Compound	Space group	Functional	Result
Ca5Ge3F	I4/mcm, no. 140	DFT (r2SCAN)	electric field gradient V_zz at F 0.85 ×10²¹ V/m²; EFG asymmetry (F) 0.00
Zn2K4Cs2O5	C2/m, no. 12	DFT (r2SCAN)	energy above the convex hull 0.0 meV atom⁻¹; E_coh per atom 3.11 eV/atom; ρ 3.85 g/cm3
PbLiKCl6	P312, no. 149	r2SCAN+rVV10	ab-plane effective electron mass 1.2 m_0; electron effective mass along c 1.1 m_0
La2SbO5F	P21/c, no. 14	DFT (r2SCAN)	hole effective mass along [010] 4.1 m_0; effective mass of holes at 7° to the ab-plane normal 5.6 m_0; valence-band hole effective mass at an angle of 7° to a 14 m_0
BiTi3Te	P21/m, no. 11	DFT (r2SCAN)	bulk modulus 61 GPa
Zn8AgLa3	R3m, no. 160	DFT (r2SCAN)	bulk modulus 62 GPa
Sn6AsSe3S2	C2/m, no. 12	r2SCAN+rVV10	small-sphere absorption in water over the 400–700 nm range 8.5 μm²/μm³; small-sphere absorption in water over the 700–1350 nm range 2.7 μm²/μm³
CdCeRbTe3	Cmcm, no. 63	r2SCAN+rVV10	magnetic moment per atom 0.00 μB per atom